{"formula": "(010)-oriented Co₂Pt₆Ni surface", "sg": "Fmmm, no. 69", "case": "22.5 Å thick", "xc": "r²SCAN", "specific surface energy [J m⁻²]": 1.69}
{"formula": "(100)-oriented Ag₅Al₃ surface", "sg": "C2/m, no. 12", "case": "13.9 Å thick", "xc": "HSE", "remark": "doubtful: it includes the strain energy of another functional's geometry", "specific surface energy [J m⁻²]": 0.81}